Relaxed structures from a DFT study of the aqueous cleavage of the Si-Si bond of SiH(OH)2-SiH3 (a cluster model of silicon) by water (helped by NH3); 3 further explicit waters

They can include metastable forms and fragments. Learned potentials proposed many of the starting structures.

The reactants' complex (17 H, 1 N, 6 O and 2 Si atoms, singlet), relaxed in B3LYP-D4 in a continuum of water:
26
pbc="F F F"
O 0.705 -0.876 -2.742
Si 1.215 -0.847 -1.155
O 0.034 -0.539 -0.104
Si 2.882 0.813 -0.928
O -1.547 1.483 -0.779
N 0.244 0.406 2.381
O -1.948 -1.184 3.283
O -0.639 1.45 -3.356
O -1.758 -2.252 0.776
H 0.237 -0.062 -3.055
H 1.808 -2.205 -0.973
H -1.239 2.257 -0.284
H 3.392 0.891 0.472
H 4.065 0.592 -1.81
H 2.336 2.161 -1.262
H -1.048 1.553 -2.458
H -0.952 0.73 -0.484
H 0.07 1.415 2.416
H -0.514 -0.102 2.887
H 1.148 0.21 2.823
H -1.948 -1.641 2.401
H -1.763 -1.881 3.93
H -1.386 1.331 -3.963
H 0.242 0.061 1.364
H -1.081 -1.619 0.38
H -2.557 -2.141 0.24

The products' complex (17 H, 1 N, 6 O and 2 Si atoms, singlet), relaxed in B3LYP-D4 in a continuum of water:
26
pbc="F F F"
O -0.31 -2.135 1.355
Si 0.556 -0.769 1.691
O -0.3 0.053 2.859
Si -2.8 0.273 -0.663
O 3.418 0.759 -0.198
N 0.252 2.644 0.203
O -0.195 -3.17 -1.177
O 0.685 -0.768 -2.09
O 0.866 0.113 0.39
H -0.268 -2.519 0.443
H 1.793 -1.146 2.417
H -1.201 0.332 2.634
H -2.599 0.466 0.794
H -2.484 -1.126 -1.033
H -4.216 0.564 -1
H 3.836 1.051 0.625
H 2.492 0.506 0.065
H -0.613 2.861 0.71
H 0.493 1.58 0.298
H 0.124 2.891 -0.784
H 0.114 -2.343 -1.63
H -1.093 -3.318 -1.509
H 0.768 -0.414 -1.153
H 1.592 -0.802 -2.429
H 1.012 3.214 0.59
H -1.92 1.203 -1.409

An intermediate (17 H, 1 N, 6 O and 2 Si atoms, singlet), relaxed in B3LYP-D4 in a continuum of water:
26
pbc="F F F"
O 0.7 -0.706 -1.204
Si -0.947 -0.758 -0.782
O -1.423 -1.677 0.568
Si -2.474 0.698 -1.839
O 2.918 0.025 0.227
N 0.454 2.758 -0.615
O 0.098 -2.352 2.775
O 1.255 0.125 2.427
O -0.544 0.611 0.502
H 0.928 -1.356 -1.886
H -1.267 -1.889 -1.78
H -1.765 -2.542 0.299
H -2.632 2.087 -1.319
H -3.827 0.066 -1.805
H -2.113 0.812 -3.284
H 3.561 -0.695 0.152
H 2.149 -0.254 -0.329
H 1.305 3.06 -0.134
H 0.716 2.577 -1.588
H -0.182 3.559 -0.623
H 0.638 -3.115 2.52
H -0.45 -2.149 1.979
H 1.983 0.034 1.769
H 0.99 -0.798 2.652
H -0.158 1.483 0.064
H 0.085 0.397 1.255

An intermediate (17 H, 1 N, 6 O and 2 Si atoms, singlet), relaxed in B3LYP-D4 in a continuum of water:
26
pbc="F F F"
O 0.654 0.041 -0.935
Si -0.865 0.925 -1.394
O -0.791 0.165 -2.921
Si 0.117 3.068 -1.136
O 2.016 0.778 1.29
N 0.197 -2.573 -0.259
O -1.565 0.163 -0.025
O -0.423 0.14 2.467
O -0.221 -2.566 2.539
H 1.316 0.083 -1.64
H -2.237 1.587 -1.738
H -1.54 0.409 -3.483
H -0.339 3.993 -2.221
H 1.608 3.176 -1.103
H -0.359 3.699 0.136
H 2.706 0.113 1.435
H -0.658 -2.894 -0.724
H 0.974 -3.177 -0.545
H 0.395 -1.57 -0.541
H 0.07 -2.632 0.78
H -2.502 0.39 0.06
H 1.561 0.501 0.45
H -0.882 0.17 1.591
H 0.496 0.405 2.233
H -0.28 -1.576 2.616
H 0.551 -2.818 3.068

An intermediate (17 H, 1 N, 6 O and 2 Si atoms, singlet), relaxed in B3LYP-D4 in a continuum of water:
26
pbc="F F F"
O -0.416 -1.931 -1.391
Si 0.261 -2.346 0.035
O -0.1 -1.297 1.239
Si -3.121 -0.104 1.316
O 2.785 0.245 -0.931
N 1.121 1.282 1.14
O 1.921 -2.271 -0.016
O 0.294 0.522 -2.215
O -1.01 2.291 -0.476
H -0.213 -1.016 -1.741
H -0.173 -3.727 0.311
H -1.074 -0.964 1.299
H -3.275 1.222 0.553
H -3.873 0.345 2.565
H -4.284 -0.813 0.631
H 3.689 0.307 -1.274
H 2.663 -0.686 -0.64
H 1.916 1.132 0.49
H 0.387 1.834 0.654
H 0.721 0.348 1.365
H 2.386 -2.956 -0.522
H 1.432 1.76 1.991
H -0.186 1.177 -1.661
H 1.215 0.533 -1.877
H -1.835 1.915 -0.106
H -1.23 3.199 -0.737
